[rev-vdW-DF2//r2SCAN+rVV10] AlCl3 adsorbed on bare In0.5Ga0.5As(110), coverage 0.69 per nm², intact (remark: the same calculation in r2SCAN+rVV10 missed its lab check; the alloy is an ordered stand-in; counts from the monomer, though the vapour can be largely dimers): E_ad (negative values indicate attraction to the surface) = -1.91 eV
[r2SCAN] Mo₂N (I4₁/amd, No. 141), vacancy-assisted nickel migration, substituting for Mo, as a complex with a vacant Mo site (remark: this method missed its lab check; the host's order may not be its lowest; the perfect host can distort, which makes this less sure; may not be converged with the cell's size; a lower path may be missing): Q at fixed vacancy concentration = 2.81 eV
[scalar-relativistic LDA] free pair of neutral niobium and barium atoms, lowest electronic state found, relative to the separated-atom limit (remark: not checked against measurements): interaction energy at a separation of 0.8 Å = 635.2 eV, interaction energy at a separation of 0.9 Å = 404.6 eV, interaction energy at a separation of 1 Å = 265.7 eV, interaction energy at a separation of 1.1 Å = 175.9 eV, interaction energy at a separation of 1.2 Å = 116.9 eV, interaction energy at a separation of 1.3 Å = 77.79 eV
[r2SCAN] a-In-Zn-O (cation ratio In:Zn = 1:1), O atom (bonded to 4 In; 3.35 Å from the defect) at interstitial H (charge -1; as H on metal; nearest metals In at 1.7 Å, In at 1.9 Å, In at 2.7 Å, In at 2.8 Å and In at 3.4 Å) (remark: such values missed their lab check; a learned potential made the glass; usually not the lowest form at this charge; the sign means little, as η is near 1): ¹⁷O quadrupolar coupling constant C_Q = 1.33 MHz, EFG asymmetry parameter η = 0.92